First-principles data

[HSE06 hybrid DFT] monoclinic HfO2, substitutional calcium impurity at the hafnium site neighboring a substitutional tantalum impurity at the hafnium site (Ca_Hf–Ta_Hf), charge-state-specific ground-state geometry (remark: the pair may not be bound; the supercell may bias an open shell's anisotropy; a charge isn't stable at this strain; not checked against measurements): change in formation energy at a hydrostatic volume change of -1.5% (charge -3, Fermi level at the valence band top) = 235 meV